Calculations on AlCo₂CrY₂ in C2/m, No. 12 with PBEsol yield a density ρ of 6.449 g cm⁻³, a mean NN distance of 2.644 Å, an a-axis length of 8.591 Å, a cell parameter along the b axis of 5.316 Å, a lattice parameter c of 5.247 Å and an angle β between the conventional lattice vectors a and c of 126.4 °.